| Compound | Case | Method | Instantaneous restoring force experienced by the GeCl moiety at time 184.56 fs [eV/Å] | Instantaneous restoring force experienced by the GeCl moiety at time 228.28 fs [eV/Å] | Instantaneous restoring force experienced by the GeCl moiety at time 272 fs [eV/Å] | Instantaneous restoring force experienced by the GeCl moiety at time 315.72 fs [eV/Å] |
|---|---|---|---|---|---|---|
| Cl/Si0.5Ge0.5(100)-(2×1) at a coverage of 1 Cl per dimer atom | recoil ejection of GeCl from the surface, kick 25° from the outward normal at a random open azimuth to the group GeCl as a whole, which has 2 Ge-Ge and 1 Ge-Si bonds to the surface and whose Ge lies 2.05 Å below the highest atom, 1.22 nm² cell at 0 K, one trajectory after a recoil of 7.157 eV | r2SCAN molecular dynamics | 0.33 | 0.23 | 0.10 | 0.10 |